crystal & system & functional & remark & Ta 4f7/2 core-electron binding energy (CEBE) from the adsorbate-free substrate's vacuum level on a scale anchored to one measured line [eV] \\
\hline
pristine am-InGaZnO$_{4}$ surface & Ta atom (in C8H24N4Ta; bonded to 4 N, and to O of the surface) of the adsorbed product of the step Ta(NMe2)5 → Ta(NMe2)4* + NMe2*, areal coverage of 0.86 per square nanometer & PBEsol ΔSCF on r2SCAN+rVV10 geometries & its lab check passed, but had no case like this; one small patch, and a learned potential made the glass; its calibration, in a metal, may not carry over; the product may have lower forms; less sure for a transition metal in a compound & 30.19 \\